Task: estimate the transition-state theory on optB88-vdW//r2SCAN+rVV10 (no better than guessing on published processes) result for the initial uptake of Mo(CO)6 after the inhibitor benzotriazole (100 Pa; a full layer wherever it stays) on bare Mo(110) versus amorphous Si3N4 with 4.3 NH2 and 4.3 NH per nm² (precursor supplied at 10 Pa) (remark: r2SCAN+rVV10 missed its lab check on sticking probabilities; first steps on ideal surfaces, not a film's selectivity; one patch of a glass that a learned potential made; the slab has a lower form; this approach missed its lab check on selectivity; uptake on Mo(110) is rough).
Answer: log10 of the uptake rate on Mo(110) over that on Si3N4 (150 °C) 16.1